Q: What does harmonic transition-state theory on r²SCAN+rVV10//rev-vdW-DF2 give for the reaction H2* → 2 H* on Mo(110) precovered with 1.8 CH2CHCH2 per nm² (1.12 nm² cell) (remark: the same calculation in rev-vdW-DF2 missed its lab check on clean surfaces' barriers)?
A: The log10 of the reverse rate constant in s⁻¹ at 300 °C, per site at unit coverages is 2.8 and the log₁₀ of the reaction probability per gas-surface collision at 300 °C, without blocking by the layer is 0.0.